Computed values

HSE06 run on MoBa2O5 (space group P4mm, no. 99) finished: calculated band gap = 4.04 eV
PBEsol run on ordered LiSn0.5Si0.5S2 (space group Cm, no. 8) finished: calculated band gap = 1.93 eV
r2SCAN run on HfGeTe4 (space group Pmn21, no. 31), gap: own, wavelength: 589, thickness: 500 finished: calculated energy of the absorption threshold above the fundamental gap = 0.18 eV, calculated EP at the smallest direct gap = 0.62 eV, index of refraction at 589 nm = 3.75, refractive-index anisotropy at 589 nm = 0.808
r2SCAN run on Be2Hf (space group P6/mmm, no. 191) finished: D_calc = 8.33 g/cc, formation energy ΔEcp relative to the most competing phases = 3 meV/atom, E_coh = 4.85 eV atom⁻¹, DOS at the Fermi level = 0.49 per eV per atom [lab value: density 8.322 g/cm³ (X-ray density)]